DFT results

With HSE06+SOC, we obtain for hole carriers in MgPTe3 (C2/m) a maximum PF/τ at 300 K of 13 ×10¹⁰ W/(m K² s), a maximum PF/τ at 600 K of 26 ×10¹⁰ W/(m K² s) and a maximum PF/τ at 900 K of 32 ×10¹⁰ W/(m K² s). Calculations on free carriers (electrons) in cotunnite-type CaF2 with r2SCAN+SOC yield a peak τ-scaled power factor σS²/τ at 300 K under the constraint abs(S) ≥ 100 μV K⁻¹ of 6.3 ×10¹⁰ W/(m K² s). With HSE06+SOC, we obtain for holes in Ag3Sn2Si3P6 (I-43m) a maximum PF/τ at 300 K of 31 ×10¹⁰ W/(m K² s), a maximum PF/τ at 600 K of 44 ×10¹⁰ W/(m K² s) and a maximum PF/τ at 900 K of 47 ×10¹⁰ W/(m K² s). With r2SCAN+SOC, we obtain for free carriers (electrons) in BaCsPS4 (Pnma) a maximum PF/τ at 300 K of 3.4 ×10¹⁰ W/(m K² s), a maximum PF/τ at 600 K of 9.0 ×10¹⁰ W/(m K² s) and a maximum PF/τ at 900 K of 15 ×10¹⁰ W/(m K² s). With r2SCAN+SOC, we obtain for hole carriers in Na3OPS3 (Cmc21) (remark: The holes are so heavy that they may hop rather than move in bands, which the calculation assumes) a maximum PF/τ at 300 K of 7.0 ×10¹⁰ W/(m K² s), a maximum PF/τ at 600 K of 8.6 ×10¹⁰ W/(m K² s) and a maximum PF/τ at 900 K of 9.0 ×10¹⁰ W/(m K² s). Calculations on holes in Li3PS4 (Pmn21) with HSE06+SOC yield a maximum PF/τ at 300 K of 8.9 ×10¹⁰ W/(m K² s), a maximum PF/τ at 600 K of 18 ×10¹⁰ W/(m K² s) and a maximum PF/τ at 900 K of 22 ×10¹⁰ W/(m K² s). Calculations on electrons in BaY2S4 (Pnma) with r2SCAN+SOC yield a maximum PF/τ at 300 K of 3.7 ×10¹⁰ W/(m K² s), a maximum PF/τ at 600 K of 10 ×10¹⁰ W/(m K² s) and a maximum PF/τ at 900 K of 17 ×10¹⁰ W/(m K² s). With HSE06+SOC, we obtain for free carriers (electrons) in cubic antiperovskite AsCa3N a maximum PF/τ at 300 K of 5.4 ×10¹⁰ W/(m K² s), a maximum PF/τ at 600 K of 15 ×10¹⁰ W/(m K² s) and a maximum PF/τ at 900 K of 28 ×10¹⁰ W/(m K² s). With HSE06+SOC, we obtain for free carriers (electrons) in C9H7NaO7 (P-1) (remark: The electrons are so heavy that they may hop rather than move in bands, which the calculation assumes) a maximum PF/τ at 300 K of 4.4 ×10¹⁰ W/(m K² s), a maximum PF/τ at 600 K of 4.4 ×10¹⁰ W/(m K² s) and a maximum PF/τ at 900 K of 4.3 ×10¹⁰ W/(m K² s). Calculations on hole carriers in AgOTeY (P4/nmm) with HSE06+SOC yield a maximum PF/τ at 300 K of 27 ×10¹⁰ W/(m K² s), a maximum PF/τ at 600 K of 64 ×10¹⁰ W/(m K² s) and a maximum PF/τ at 900 K of 92 ×10¹⁰ W/(m K² s). Calculations on holes in chalcopyrite InAlAs2 (I-42d) with HSE06+SOC yield a maximum PF/τ at 300 K of 8.7 ×10¹⁰ W/(m K² s), a maximum PF/τ at 600 K of 32 ×10¹⁰ W/(m K² s) and a maximum PF/τ at 900 K of 62 ×10¹⁰ W/(m K² s). Calculations on free carriers (electrons) in AgCuIn2Se4 (I-42m) with r2SCAN+SOC (remark: The undoped crystal's own electrons and holes change the coefficient by 10 μV/K or more up to 10¹⁸ per cm³ at 300 K, up to 10¹⁹ at 600 K and up to 10¹⁹ at 900 K, and the second set's often at heavier doping and lower temperature too. Those values hang on the gap, and on giving electrons and holes the same relaxation time. r2SCAN usually makes a gap too narrow. HSE06 gives these bands a gap of 0.59 eV) yield a maximum PF/τ at 300 K of 0.62 ×10¹⁰ W/(m K² s), a maximum PF/τ at 600 K of 2.7 ×10¹⁰ W/(m K² s) and a maximum PF/τ at 900 K of 6.9 ×10¹⁰ W/(m K² s).